Calculated properties

Compound	Method	Remark	Fragmentation energy at 0 K [eV]
dissociation of gaseous WFCl3⁺ into WFCl2 and Cl⁺	ωB97M-V//ωB97X-D3(BJ)	not checked against measurements	8.46